Simulation summary

ordered CsSn0.5Ge0.5I3 (P4/m), -2% axial strain in the [001] direction by LAK (remark: doubtful: it includes the strain energy of another functional's geometry) => E_strain 4.315 meV atom⁻¹
NaBiS2 (P4/mmm), at 4 GPa by r2SCAN => relative change in volume ΔV/V0 -5.476 %
ordered Sn0.25Ge0.75Se (Pm), +1.5% isotropic strain within the (001) plane by PBE0 => calculated band gap Eg 1.93 eV
L10 PdPt (P4/mmm) by SevenNet-0 (machine-learned potential) (remark: without LO-TO splitting) => highest phonon wavenumber at q = 0 (without LO–TO splitting) 133 cm-1